Computed values

With RPBE+D3, we obtain for the (11-20) surface of Zn3SeTe2 (P3m1) (8.5 Å film) an ionization potential of 5.25 eV. With PBE, we obtain for a (1 1 0)-oriented surface of Si2CGe (Pmn2_1) (12.7 Å film) an ionization potential of 4.64 eV. Calculations on the (010) surface of GaAl2N3 (Imm2) (14.1 Å film) with PBE+D3(BJ) yield an ionization potential of 5.63 eV. With r2SCAN, we obtain for a (0 0 1)-oriented surface of ordered Sn0.5Ge0.5O2 (P2/c) (7.6 Å film) an ionization potential of 7.69 eV. Experiment gives LiI (Fm-3m) an ionisation energy of 7.3 eV (photoemission threshold). With HSE06@PBE, we obtain for a (1 1 0)-oriented surface of rock-salt LiI (10.5 Å film) an ionization potential of 6.28 eV. With LDA, we obtain for a (10-10)-oriented surface of wurtzite CdO (6.2 Å film) an ionization potential of 6.21 eV. Calculations on a freestanding sheet of ZrGeTe4 (Cmc2_1) (2 layers) with PBE+D3(BJ) yield an ionization potential of 4.61 eV. With PBE0@PBE, we obtain for a (1 0 0)-oriented surface of Na3PSe4 (P-42_1c) (11.1 Å film) an ionization potential of 6.44 eV. With HSE06@PBE, we obtain for a (1 0 0)-oriented surface of ordered Ge0.5Si0.5O2 (Pmn2_1) (8.4 Å film) an ionization potential of 8.29 eV. With PBE, we obtain for a freestanding sheet of Zn6P3I2Cl (remark: doubtful) an ionization potential of 3.84 eV. Calculations on a (1 0 0)-oriented surface of ordered Mg0.2Zn0.8S (I-4) (12.8 Å film) with r2SCAN+rVV10 yield an ionization potential of 6.29 eV. Calculations on a (0001) film of Si3N4 (about 7 Å thick, with Sb for the outermost N) with LDA yield an ionization potential of 5.42 eV.